| compound | symmetry | method | phonon-limited resistivity at 300 K along the best direction [μΩ cm] | ratio of the highest to the lowest resistivity by direction | phonon-limited resistivity at 77 K by Ziman's formula [μΩ cm] | rise of the phonon-limited resistivity with temperature at 300 K [% per K] | Drude lifetime of the electrons at 300 K [fs] | plasma energy in PBEsol [eV] |
|---|---|---|---|---|---|---|---|---|
| cubic copper cobalt sulfide (CuCo2S4) | Fd-3m | GGA-PBEsol | 145.00 | 1.00 | 18.03 | 0.39 | 5.9 | 2.39 |
| orthorhombic TaWB2 (tantalum tungsten boride) | Amm2 | GGA-PBEsol | 10.60 | 1.66 | 1.49 | 0.42 | 9.6 | 6.31 |
| orthorhombic intermetallic ScPd3Ag | Cmmm | GGA-PBEsol | 6.50 | 1.59 | 1.17 | 0.361 | 37.5 | 4.17 |
| tetragonal LaRu2Si2 (lanthanum ruthenium silicide) | I4/mmm | GGA-PBEsol | 8.78 | 2.74 | 2.20 | 0.38 | 17.3 | 4.31 |